DFT results

[r²SCAN] TiCoSi (P2_1/m), (010) slab, 3.6 Å thick (remark: doubtful: it includes the strain energy of another functional's geometry): surface energy = 2.48 J/m2
[GGA-PBEsol] LaYPS (R3m), (11-20) slab, 8.1 Å thick: surface energy = 1.33 J/m2
[BLYP] Co3Cu4 (Imm2), (010) slab, 8.9 Å thick (remark: doubtful: it includes the strain energy of another functional's geometry): surface energy = 1.58 J/m2
[HSE] Pt2NiSi4 (R-3m), (11-20) slab, 3.8 Å thick (remark: doubtful: it includes the strain energy of another functional's geometry): surface energy = 1.34 J/m2